Computed values

## Li2PbGeS4 (I-42m)
PBEsol results
calculated minimum direct band gap: 2.249 eV

## SiH3Cl (Cmc21), at 4 GPa
rVV10 results
calculated minimum direct band gap: 4.962 eV